Within r²SCAN, a Ga vacancy with added H near the interface of amorphous Al$_{2}$O$_{3}$ on amorphous InGaZnO$_{4}$ (2.2 angstroms inside the InGaZnO$_{4}$ (amorphous) from interface 1) (remark: one site in one model; shallow levels aren't counted; the passivant doesn't stay bonded at the defect; includes a wider rearrangement of the stack; its depth differs with its charge) is found to have a stable charge with the Fermi level at the VBM of amorphous InGaZnO4 of 4 e and a stable charge with the Fermi level at the CBM of amorphous InGaZnO4 of -2 e.